Simulation summary

r2SCAN+rVV10 predicts that a free-standing (100) slab of nonpolar orthorhombic (Pbcn) Hf0.5Zr0.5O2 with 6 cation layers (indexed on a 4.9 × 5.7 × 5.2 Å cell, Hf and Zr in alternate planes, with 1 × (O replaced by NH) on each face per 30 Å² cell) (remark: not checked against measurements; it may have no barrier to the lower form; only metastable) has a bulk-referenced out-of-plane strain between cation planes 1 and 2 (labeled from the surface, two-face average) of -9.9 %, a bulk-referenced out-of-plane strain between cation planes 2 and 3 (labeled from the surface, two-face average) of 1.8 % and a bulk-referenced out-of-plane strain between cation planes 3 and 4 (labeled from the surface, two-face average) of -0.8 %.
r2SCAN+rVV10 gives a free-standing (111) slab of polar orthorhombic (Pca21) HfO2 with 5 cation layers (polar axis c, with 4 × (O added as a peroxide) on each face per 45 Å² cell) (remark: not checked against measurements; the relaxation didn't fully converge; without spin, though a triplet is lower in r2SCAN+rVV10) an interlayer relaxation between cation layers 1 and 2 relative to the bulk (numbered from the positive polar surface) of 1.6 %, an interlayer relaxation between cation layers 2 and 3 relative to the bulk (numbered from the positive polar surface) of -0.4 %, an interlayer relaxation between cation layers 3 and 4 relative to the bulk (numbered from the positive polar surface) of -0.2 % and an interlayer relaxation between cation layers 4 and 5 relative to the bulk (numbered from the positive polar surface) of 8.8 %.